Calculated properties

GaInCuAgTe₄ (I-4, no. 82), (100) face; r2SCAN; surface energy γ: 0.6 J m⁻²
Hf3Mn2Ga6 (Pmmn), (102) surface; r2SCAN; surface energy γ: 1.6 J m⁻²
P₄O₇S (P-1, no. 2), (011) face; r2SCAN+rVV10; surface energy γ: 0.2 J m⁻²
Nb₂Ti₂SrO₆ (P4/mmm, no. 123), (001) face; r2SCAN; surface energy γ: 1.3 J m⁻²
Zr₃HfN₂ (Amm2, no. 38), (120) face; r2SCAN; surface energy γ: 2.1 J m⁻²
BeO (Fm-3m), (331) surface; r2SCAN; surface energy γ: 0.3 J m⁻²
KSbSe₂ (P-1, no. 2), (011) face; r2SCAN+rVV10; surface energy γ: 0.3 J m⁻²
PbCl2-type CaF₂, (100) face; r2SCAN; surface energy γ: 0.7 J m⁻² [measured: CaF2 (Fm-3m): surface energy 0.45 J/m² (experimental)]
ZrMg₂O₄ (C2/m, no. 12), (20-1) face; r2SCAN; surface energy γ: 1.0 J m⁻²
BiAcLi (P-6m2, no. 187), (0001) face; PBEsol; surface energy γ: 0.9 J m⁻²
alpha-Si3N4 (P31c), (10-10) surface; r2SCAN+rVV10 (remark: may be polar); surface energy γ: 3.1 J m⁻² [measured: Si3N4 (phase not stated): mean surface energy 1.8 J/m² (powder, clean, not oxidised)]
Ru₂Ca₂O₇ (Fd-3m, no. 227), (111) face; r2SCAN (remark: may be polar); surface energy γ: 1.2 J m⁻²
Pd5GeSb (P63cm), (0001) surface; r2SCAN; surface energy γ: 1.2 J m⁻²
Sr5V3O12F (P63/m), (0001) surface; r2SCAN; surface energy γ: 0.6 J m⁻²
Ga₆AgNa (P4/mmm, no. 123), (102) face; r2SCAN; surface energy γ: 0.7 J m⁻²
Ti₃Ca₄O₁₀ (Pbca, no. 61), (100) face; r2SCAN; surface energy γ: 1.0 J m⁻²